Q: What does PBE+D3 give for a germanium-on-indium substitution in ordered In0.5Ga0.5Sb (No. 115) (25% Ge-doped)?
A: The calculated energy of the lowest unoccupied state relative to the highest occupied state is 0.000 eV.

Task: estimate the PBEsol result for Ni substituting for Cr in LiCrS2 (C2/m) (1 in 8) (remark: doubtful: the moment doesn't fit the electron count, so bands are partly filled on this k-mesh).
Answer: calculated energy of the lowest unoccupied state relative to the highest occupied state 0.000 eV

Q: What does LDA give for a nitrogen-on-oxygen substitution in Ag2O (No. 134) (doped at 1 in 8, biaxially strained by -1.6% in the (001) plane)?
A: The calculated energy of the lowest unoccupied state relative to the highest occupied state is 0.000 eV.

Q: What does r²SCAN+D4 give for BiSb3Se3Te3 (No. 8)?
A: The calculated energy of the lowest unoccupied state relative to the highest occupied state is 0.118 eV.

Q: What does PBE0@PBE give for neutral antisite phosphorus on the gallium sublattice in GaP (No. 166) (biaxially strained by +0.75% in the (0001) plane, cell of 28 atoms)?
A: The calculated energy of the lowest unoccupied state relative to the highest occupied state is 0.916 eV.

Q: What does HSE06 give for a tantalum-on-osmium substitution in pyrite-type OsS2 (No. 205) (12.5% Ta-doped) (remark: doubtful: the moment doesn't fit the electron count, so bands are partly filled on this k-mesh)?
A: The calculated energy of the lowest unoccupied state relative to the highest occupied state is 0.000 eV, the net spin magnetic moment per cell is 1.25 μB and the maximum atom-resolved spin moment is 0.720 μB.

Q: What does PBE+D4 give for the neutral arsenic vacancy (site 3 of 3) in In3Ga3PAs5 (No. 146) (simulation box of 24 atoms)?
A: The calculated energy of the lowest unoccupied state relative to the highest occupied state is 0.000 eV.

Task: estimate the PBE result for the neutral arsenic vacancy (site 1 of 5) in Ga3Al3As5Sb (No. 156) (simulation box of 36 atoms).
Answer: calculated energy of the lowest unoccupied state relative to the highest occupied state 0.000 eV

Task: estimate the r²SCANh result for the neutral oxygen vacancy (next to 2 Ti) in ordered PbZr0.5Ti0.5O3 (No. 6) (simulation box of 30 atoms).
Answer: calculated energy of the lowest unoccupied state relative to the highest occupied state 1.661 eV

Task: estimate the PBE result for a germanium-on-indium substitution (site 2 of 2) in ordered In0.4Ga0.6Sb (No. 8) (site fraction 1/6).
Answer: calculated energy of the lowest unoccupied state relative to the highest occupied state 0.000 eV

Q: What does PBE+D3(BJ) give for Te substituting for Se (site 1 of 3) in nevskite (BiSe) (P-3m1) (1 in 18)?
A: The calculated energy of the lowest unoccupied state relative to the highest occupied state is 0.000 eV.

Q: What does PBE give for a neutral hydrogen interstitial defect in tetragonal YOCl (simulation box of 24 atoms)?
A: The calculated energy of the lowest unoccupied state relative to the highest occupied state is 0.000 eV.

Q: What does HSE06@PBE give for the neutral aluminum vacancy (site 1 of 6) in Al6N5P (No. 8) (simulation box of 36 atoms)?
A: The calculated energy of the lowest unoccupied state relative to the highest occupied state is 1.362 eV, the net spin magnetic moment per cell is 1 μB and the maximum atom-resolved spin moment is 0.217 μB.

Task: estimate the LDA result for a substitutional calcium atom in Sr (No. 225) (site fraction 1/27).
Answer: calculated energy of the lowest unoccupied state relative to the highest occupied state 0.000 eV

Q: What does revTPSS give for the neutral germanium vacancy (site 2 of 6) in ordered Ge0.75Si0.25 (No. 156) (simulation box of 32 atoms)?
A: The calculated energy of the lowest unoccupied state relative to the highest occupied state is 0.000 eV.

Task: estimate the r²SCAN result for a substitutional germanium atom (site 2 of 2) in R8 Si (site fraction 1/32).
Answer: calculated energy of the lowest unoccupied state relative to the highest occupied state 0.000 eV